First-principles data

compound & system & theory & remark & core-level Ir 4f7/2 binding energy (from the Fermi level, calibrated to one measured line) [eV] & core-level Ir 4f7/2 binding-energy shift (relative to the substrate's own line) [eV] \\
\hline
Ir(111)-(2×2) with 0.25 ML of O in fcc sites & surface Ir atom (bonded to 9 Ir, and to C of the adsorbate; 1.1 Å below the adsorbate-free surface's top heavy atom) beside reacted CF2 (split into CF (on Ir and O) and F (on Ir)), surface concentration Γ = 0.98 nm⁻² & RPBE ΔSCF on r2SCAN+rVV10 geometries & its lab check passed, but had no case like this; other products may be lower & 60.76 & -0.04 \\